DFT results

crystal & case & theory & integrated spin magnetization in the atom's Voronoi volume [electrons] \\
\hline
Si & Ga$_{\mathrm{Si}}$-Fe$_{\mathrm{i}}$, charge 0, spin 3/2, about C3v symmetry, nucleus: Si with 3 Si at 2.35 to 2.39 Å, 1 Ga at 2.44 Å and 1 Fe at 2.69 Å, 2.69 Å from the atom with the most spin, mean of 3 alike & r²SCAN on HSE06 geometries & 0.028 \\